- Bi2SnS4 in Pnma: DFT (r2SCAN) net moment 0.00 μB/atom
- Cd<sub>9</sub>Na<sub>6</sub>O<sub>18</sub>Sn<sub>2</sub>Ti in C2, monoclinic: hybrid DFT (HSE06) net moment 0.00 μB/atom
- Ge<sub>2</sub>Li<sub>3</sub>Mn<sub>3</sub> in P-4m2, tetragonal: DFT (r2SCAN) net moment 0.00 μB/atom
- intermetallic Ti₆CuCd in Pm3̄, #200: DFT (r2SCAN) net moment 0.00 μB/atom
- Co<sub>3</sub>MgSb<sub>3</sub>V<sub>2</sub> in Imm2, orthorhombic: DFT (r2SCAN) net moment 0.00 μB/atom
- LiNiPdSb in P4/nmm, tetragonal: DFT (r2SCAN) net moment 0.00 μB/atom
- Mn<sub>8</sub>N<sub>9</sub>Ni<sub>2</sub> in Cmmm, orthorhombic: DFT (r2SCAN) (remark: the magnetic order is undecided) net moment 0.04 μB/atom
- CsS<sub>2</sub>Sb in C2/c, monoclinic: r²SCAN+rVV10 net moment 0.00 μB/atom